{"formula": "HCOO/Ru(0001)", "case": "1.02 nm² cell", "xc": "r²SCAN+rVV10//rev-vdW-DF2", "adsorbate formation energy, averaged over all adsorbates at 1.0/nm², with respect to H2O(g), CH4(g) and H2(g) [eV]": 0.73, "adsorbate formation energy, averaged over all adsorbates at 4.9/nm², with respect to H2O(g), CH4(g) and H2(g) [eV]": 0.57, "adsorbate formation energy, averaged over all adsorbates at 5.9/nm², with respect to H2O(g), CH4(g) and H2(g) [eV]": 0.55, "adsorbate formation energy, averaged over all adsorbates at 6.9/nm², with respect to H2O(g), CH4(g) and H2(g) [eV]": 0.54, "adsorbate formation energy, averaged over all adsorbates at 7.9/nm², with respect to H2O(g), CH4(g) and H2(g) [eV]": 0.53, "adsorbate formation energy, averaged over all adsorbates at 8.8/nm², with respect to H2O(g), CH4(g) and H2(g) [eV]": 0.94}
{"formula": "CHC(ads) on tetragonal MoSi2(112), Si termination", "case": "1.24 nm² cell", "xc": "RPBE//rev-vdW-DF2", "remark": "not checked against measurements; the surface itself rearranges; at best metastable in rev-vdW-DF2; a forced packing, past saturation; may be far too high, as forms that rebuild the surface were set aside", "average formation energy per adsorbed species at 14.5 per square nanometre, relative to CH4 and H2 in the gas phase [eV]": 4.85}
{"formula": "CHC/Mo(111)", "case": "1.2 nm² cell", "xc": "rev-vdW-DF2", "remark": "lies above a mixture of thinner and denser layers in rev-vdW-DF2", "average formation energy per adsorbed species at 11.6 per square nanometre, relative to CH4 and H2 in the gas phase [eV]": 2.67}